First-principles data

| Crystal | Case | Theory | Remark | Cl-Al distance in the product between the atoms that were meant to bond [Å] |
|---|---|---|---|---|
| fluorinated α-Al2O3(0001) with 10.2 F/nm² | ligand transfer F* + BCl3 → Cl* + BFCl2, which hands Cl to a top Al atom (originally bonded to 2 O and 2 F; already with 2 Cl in place of as many F), 1.37 nm² supercell | r²SCAN+rVV10 | the ligand ends on another atom; the starting surface has a lower form | 4.85 |